First-principles data

At the r2SCAN+SOC level, C9H13F6N2O2PRu (P1) shows a valence spin splitting of 6 meV and a conduction spin splitting of 2 meV.

According to r2SCAN+SOC, BaCuO2Br (Cmcm) has a valence spin splitting of 0.00 meV, a valence spin splitting coefficient α of 0.00 eV Å, a conduction spin splitting of 0.00 meV and a conduction spin splitting coefficient α of 0.00 eV Å.

According to r2SCAN+SOC, Ba2SrGe12O27 (C2) has a valence spin splitting of 0.00 meV and a conduction spin splitting of 0.00 meV.

According to r2SCAN+SOC, C6H9AsO6 (R3c) has a valence spin splitting of 0.00 meV and a conduction spin splitting of 0.00 meV.

According to r2SCAN+SOC, Sr4P2O (P2_1/m) has a valence spin splitting of 0.00 meV, a valence spin splitting coefficient α of 0.00 eV Å, a conduction spin splitting of 0.00 meV and a conduction spin splitting coefficient α of 0.00 eV Å.

According to r2SCAN+SOC, Tl2Mo7O22 (C2/c) has a valence spin splitting of 0.00 meV, a valence spin splitting coefficient α of 0.00 eV Å, a conduction spin splitting of 0.00 meV and a conduction spin splitting coefficient α of 0.00 eV Å.

At the r2SCAN+SOC level, C14H9F5N2O2 (P21) shows a valence spin splitting of 0.00 meV and a conduction spin splitting of 0.00 meV.

At the r2SCAN+SOC level, C14H10Cl2N2O (P-1) shows a valence spin splitting of 0.00 meV, a valence spin splitting coefficient α of 0.00 eV Å, a conduction spin splitting of 0.00 meV and a conduction spin splitting coefficient α of 0.00 eV Å.